Compound	System	Theory	Remark	Result
the aqueous cleavage of the Ge-Si bond of Ge(OH)F2-SiH3 (a cluster model of SiGe) by HF2⁻	3 further explicit waters, etchant at 1 mol/L, associative path	PBE0-D3(BJ)/SMD//B3LYP-D4	this method missed its lab check; ωB97M-V's barriers for Ge and SiGe are far above those from measured etch rates	Gibbs free energy barrier at 25 °C (largest rise from the reactants or any preceding minimum, including off-path minima) 146.7 kJ mol⁻¹; log10 of the pseudo-first-order Eyring rate constant per bond in s⁻¹ at 25 °C and 1 mol/L etchant -12.9
aqueous cleavage of the Si-O bond of Si(OH)3-OSO2OH (a cluster model of SiO2 in sulfuric acid) by HO2⁻ (keeping its O-O bond)	associative alternative to the lowest reaction path identified, at 1 M etchant with 3 more explicit waters	ωB97M-V/SMD//B3LYP-D4	this method missed its lab check	maximum Gibbs energy rise from the reactants or any minimum to a later transition state at 25 °C 47.0 kJ mol⁻¹
oxidation of the Si-Si bond in the silicon cluster model Si(SiH3)2(OH)-SiH3 by H2O2 in aqueous solution	microsolvated by 4 additional H2O, etchant at 1 M, multistep oxidative route, not the lowest identified	ωB97M-V/SMD//B3LYP-D4	this method missed its lab check	maximum Gibbs energy rise from the reactants or any minimum to a later transition state at 25 °C 92.2 kJ mol⁻¹
the aqueous cleavage of the Si-N bond of Si(OH)3-NHSiH3 (a cluster model of silicon nitride) by HF	6 further explicit waters, etchant at 1 mol/L, associative path	ωB97M-V/SMD//B3LYP-D4	this method missed its lab check; ωB97M-V's Si-N barriers are far below those from measured etch rates	maximum Gibbs energy rise from the reactants or any minimum to a later transition state at 25 °C 45.4 kJ mol⁻¹; log10 of the pseudo-first-order Eyring rate constant per bond in s⁻¹ at 25 °C and 1 mol/L etchant 4.8; per-bond log_10(k_TST/L mol⁻¹ s⁻¹) at 25 °C in the dilute limit 4.8